Computed values

Compound; Space group; Case; Functional; Remark; Result
hexagonal La2O3; P-3m1; Ge on La's site next to a vacancy of La, charge -1, spin 1/2, about C1 symmetry, nucleus: O with 4 La at 2.37 to 2.48 Å, 2.78 Å from the atom with the most spin; HSE06 hybrid DFT; this charge is never the stable one; p-projected spin magnetization within the atom's PAW sphere 0.049 electrons
oxygen vacancy (V_O) in amorphous indium gallium zinc oxide with In:Ga:Zn = 1:1:4; -; independent structural model 4 with 156 atoms; HSE06 + transition-state theory with r2SCAN prefactors; "a learned potential made the glass; not checked against measurements; corrected for the glass's own relaxation"; "base-10 logarithm of the defect diffusivity in cm²/s at 100 °C in the +2 charge state -20.3; base-10 logarithm of the defect diffusivity in cm²/s at 200 °C in the +2 charge state -16.3"
α-MoTe2; -; chromium interstitial (Cr_{i}); HSE06 hybrid DFT; "a lower state may be missing; this method missed its lab check on levels"; "ZPL (h⁺ capture at q = -1) 0.83 eV; structural relaxation energy after a defect of charge -1 captures a hole 0.04 eV; vertical emission energy for radiative hole capture by the -1 state 0.78 eV; emission bandwidth at 300 K for hole capture by a center of charge -1 0.11 eV"
substitutionally Nb-doped MgZnO2 (Pmc21, 12.5% of Mg sites, 2.6×10²¹ cm⁻³); -; ordered alloy, periodic dopants in charge state q = 0, undoped lattice parameters from r2SCAN, w/o SOC; LAK on r2SCAN geometries; not checked against measurements; "Nb character at the bottom of the conduction band 3.3 %; CBM exchange splitting ΔE_ex (minority − majority) 0.096 eV"
w-AlN; -; manganese incorporated on the aluminum sublattice (Mn_{Al}), charge +1, spin 3/2, about Cs symmetry, nucleus: Al with 4 N at 1.87 to 1.95 Å, 3.08 Å from the atom with the most spin; HSE06 hybrid DFT; the isotropic part lacks core polarization; "smallest-magnitude principal value of the ²⁷Al hyperfine tensor 4.38 MHz; aluminum-27 A-tensor principal value ranked second by magnitude 4.40 MHz; aluminum-27 A-tensor principal value with the largest magnitude 6.93 MHz"
clean GaN(10-10); -; "F atom (bonded to C; one of 6 alike) of intact adsorbed hexafluoroacetylacetone (enol), 1.01 nm⁻² coverage"; PBEsol ΔSCF on r2SCAN+rVV10 geometries; "its lab check passed, but had no case like this; at best metastable, as a reacted form is lower"; F 1s BE (vs. E_vac of the adsorbate-free surface, one-point calibration to experiment) 692.72 eV
beta-Ga2O3; C2/m; Fe on Ga's site next to Zr on Ga's site, charge +1, spin 5/2, on the Ga site with 6 O at a mean 2.00 Å and the Ga site with 6 O at a mean 2.00 Å, about C1 symmetry, nucleus: Ga with 4 O at 1.83 to 1.86 Å, 3.29 Å from the atom with the most spin; r2SCAN on HSE06 geometries; "the isotropic part lacks core polarization; in a test radical the isotropic part was over 25% off the all-electron value"; "⁶⁹Ga isotropic hyperfine coupling 6.86 MHz; Ga-69 dipolar hyperfine constant A_dip (A∥ = A_iso + 2A_dip) 0.88 MHz"
the reaction Si2H6* → 2 SiH3* on Si-terminated NbSi2(10-12) precovered with 5.2 I per nm²; -; 1.53 nm² cell; harmonic transition-state theory on r2SCAN+rVV10//rev-vdW-DF2; "the same calculation in rev-vdW-DF2 missed its lab check on clean surfaces' barriers; the surface itself rearranges; an adsorbed state may be short-lived; the layer rearranges into a higher form than its reference, and a lower one may exist; no saddle, and the path may rise further"; "log10 of the forward rate constant in s⁻¹ at 200 °C -8.0; log10 of the forward rate constant in s⁻¹ at 300 °C -4.9; log10 of the forward rate constant in s⁻¹ at 400 °C -2.6"
clean rutile SnO2(110) surface; -; "etch step *SnF + HF(g) → *SnF-F + H (on 1 O) (HF splitting its H-F bond; once the site has reacted with 1 HF), A_cell = 1.29 nm²"; HSE06-D3(BJ)//r2SCAN+rVV10; "not checked against measurements; sensitive to the slab's thickness"; "E_ads of the reactant (negative if bound) -1.05 eV; relative energy of the product (separated reactants = 0) -0.34 eV"
gaseous SnH3(SH); -; name: trihydrido(sulfanyl)tin; binary-encounter-Bethe (BEB) theory on Hartree-Fock orbitals with an ωB97M-V threshold; this method missed its lab check; peak electron-impact total ionization cross section (TICS) 9.27 Å²
polar orthorhombic (Pca21) HfO2 with Y on 12.5% of the cation sites and compensating vacancies on 3.12% of the O sites; -; (111) film at 0% biaxial strain, one quasi-random Hf28Y4O62 cell, uniform polarization reversal with the polar and spacer layers swapping roles; r2SCAN+rVV10; not checked against measurements; "ferroelectric switching barrier 49.9 meV per formula unit; energy difference between the reversed and initial states at fixed dopant positions 41.5 meV per formula unit; switched charge density along c divided by two (P_s) 43.0 μC cm⁻²; P_s (⊥ film plane) 25.0 μC cm⁻²"
C-type Y2O3; -; titanium incorporated on the yttrium sublattice (Ti_{Y}), charge +2, spin 1/2, on the Y site with 6 O at a mean 2.28 Å, about C1 symmetry, nucleus: Ti with 5 O at 1.85 to 2.13 Å, part of the defect, 2.93 Å from the atom with the most spin; HSE06 hybrid DFT; transition-metal guests' couplings missed their lab check; "smallest-magnitude principal value of the ⁴⁷Ti hyperfine tensor 1.27 MHz; ⁴⁷Ti principal hyperfine coupling constant (intermediate in magnitude) 1.37 MHz; ⁴⁷Ti principal hyperfine coupling constant (largest in magnitude) 1.88 MHz; core-polarization contribution to the ⁴⁷Ti isotropic hyperfine coupling -0.76 MHz"
Ni3Si; Pm-3m; Sn on Ni's site, rich limits set by the pure elements or spontaneous vacancies, ignoring other compounds; RPBE on r2SCAN geometries; not checked against measurements; "heat of solution of bulk tin at the Ni-rich limit 1.81 eV; heat of solution of bulk tin at the Si-rich limit 1.24 eV"
reaction of Sc(NH2)2Cl with NH3 to form Sc(NH2)3 and HCl in the gas phase; -; -; collision-limit rate theory on PW6B95-D3(BJ)//ωB97X-D3(BJ); "the same calculation in ωB97M-V missed its lab check on rates; no saddle was found, and the real rate may be far lower; the pair may be trapped as a complex"; "upper bound on log10 k_HPL at 100 °C (k in cm³/molecule/s) -27.3; upper bound on log10 k_HPL at 200 °C (k in cm³/molecule/s) -23.5; upper bound on log10 k_HPL at 300 °C (k in cm³/molecule/s) -20.9; upper bound on log10 k_HPL at 400 °C (k in cm³/molecule/s) -19.2"
the reaction O2* → 2 O* on Rh(111) precovered with 2.5 Me-amd per nm²; -; 1.57 nm² cell, Me-amd: N,N'-dimethylacetamidinate; harmonic transition-state theory on rev-vdW-DF2; this method missed its lab check on clean surfaces' barriers; "log10 of the forward rate constant in s⁻¹ at 200 °C 12.4; log10 of the forward rate constant in s⁻¹ at 300 °C 12.5; log10 of the forward rate constant in s⁻¹ at 400 °C 12.6; log10 of the site-normalized backward rate constant in s⁻¹ at unit coverages, 300 °C -9.3"
cubic Al1 Os1; Pm-3m; lanthanum incorporated on the aluminum sublattice (La_{Al}); PBEsol on r2SCAN geometries; not checked against measurements; heat of solution of lanthanum (references: bulk La and bulk Al) 3.56 eV
clean NbN(100) surface after uptake of 20.6 H atoms/nm²; -; 0.78 nm² slab cell; r2SCAN+rVV10; "a rebuilt layer, which a real surface needn't reach; from a provisional projection"; "ICOHP(H-N), mean for added H bonded to 1 N -8.84 eV; ICOBI-derived mean bond order of H–N bonds formed by added H having 1 N in the first coordination shell 0.85"
4H-SiC; P63mc; arsenic–boron complex (As_{Si}–B_{C}), on the quasi-cubic site of C and the quasi-cubic site of Si, net spin 1 μB at charge +1 and 0 μB at charge 0; HISS; such barriers missed their lab check, and real ones can be far lower; "classical hole capture barrier at charge 0 from the configuration coordinate diagram 0.01 eV; Marcus activation energy for hole capture by the defect in charge state 0 0.02 eV"
a-InGaZnO4 functionalized with OH at 6.9 groups/nm²; -; "C atom (bonded to 3 H and C; one of 2 alike) of intact adsorbed iPrOH, 0.86 nm⁻² coverage"; r2SCAN ΔSCF on r2SCAN+rVV10 geometries; "not checked against measurements; one small patch, and a learned potential made the glass; the surface is metastable, as it has a lower form"; "C 1s XPS binding-energy shift relative to C bonded to 3 H and C in gaseous propan-2-ol, mean over 2 such atoms -0.49 eV; initial-state part of the C 1s shift (relative to C bonded to 3 H and C in gaseous iPrOH, a mean over 2 such atoms) 0.64 eV; final-state (screening) part of the C 1s shift (relative to C bonded to 3 H and C in gaseous iPrOH, a mean over 2 such atoms) -1.13 eV"
Na2Si2O5 (amorphous); -; one H2 molecule, static structure, most stable location in one simulation box, center-to-nearest-atom distance in undisturbed glass: 2.38 Å, shortest contact: H···O 2.15 Å; r2SCAN+rVV10; a learned potential made the glass; "harmonic wavenumber ν̃ of the highest-frequency guest mode in a rigid glass matrix 4120 cm⁻¹; ω_harm of the guest (2nd highest mode, fixed host) 780 cm⁻¹; harmonic vibrational frequency of the guest's 3rd highest mode with the glass atoms frozen 750 cm⁻¹; 4th highest harmonic normal-mode frequency of the gas species with the glass network fixed 370 cm⁻¹; 5th highest harmonic normal-mode frequency of the gas species with the glass network fixed 300 cm⁻¹; 6th highest harmonic normal-mode frequency of the gas species with the glass network fixed 250 cm⁻¹"
hexagonal C1 W1; P-6m2; iron incorporated on the tungsten sublattice (Fe_{W}); r2SCAN meta-GGA; not checked against measurements; heat of solution of iron (references: bulk Fe and bulk W) 2.53 eV
a-In–Ga–Zn–O with cation ratio In:Ga:Zn = 4:1:1; -; "O atom (of a hydroxyl; neighbours In at 2.11 Å (which has 6 O), In at 2.29 Å (6 O), In at 2.38 Å (6 O); H at 0.980 Å; 0.98 Å from the defect) at interstitial H (charge +1; as a hydroxyl; nearest metals In at 2.4 Å, In at 2.6 Å, In at 2.7 Å, Ga at 2.8 Å and Ga at 2.8 Å)"; LAK on r2SCAN geometries; "such values missed their lab check; a learned potential made the glass; includes a lasting rearrangement of the glass"; "¹⁷O quadrupolar coupling constant C_Q -5.55 MHz; EFG asymmetry parameter η 0.48"
O vacancy with 2 added F near the interface of Al2O3 on Ga-terminated GaAs(001); -; 0.1 Å into the amorphous Al2O3 from interface 1, the upper cation-terminated (001) face of GaAs against Al2O3; HSE06 hybrid DFT; "one site in one model; includes a wider rearrangement of the stack; a lower structure may be missing; not checked against measurements"; "binding energy relative to 2 free F atoms (positive if bound), Fermi level at the VBM of GaAs 7.10 eV; dissociation energy into 2 free F atoms, Fermi level at midgap of GaAs 8.35 eV; E_bind (positive = bound) referenced to 2 F atoms in vacuum, E_F = E_C of GaAs 9.60 eV"
TiN(100) surface with one Ti atom 0.2 Å below it replaced by Pt; -; -; r2SCAN+rVV10 on rescaled rev-vdW-DF2 geometries; the same calculation in rev-vdW-DF2 missed its lab check on pure metals; "energy to replace one titanium atom with platinum using the elemental solids as reservoirs 5.46 eV; E_seg (vs. equivalent site 4.2 Å deep, negative when this site is preferred) -2.21 eV"